Simulation summary

Calculations on Ba$_{3}$In$_{2}$Ge$_{3}$ in No. 63 with r2SCAN yield a colour parameter L* of 76, a color coordinate a* of 0.00, a b* value of -3 and a metric chroma C*$_{ab}$ of 3.
Calculations on LaRh$_{6}$Si$_{3}$Sb in No. 187 with r2SCAN yield a colour parameter L* of 76, a color coordinate a* of 2, a b* value of 2 and a metric chroma C*$_{ab}$ of 3.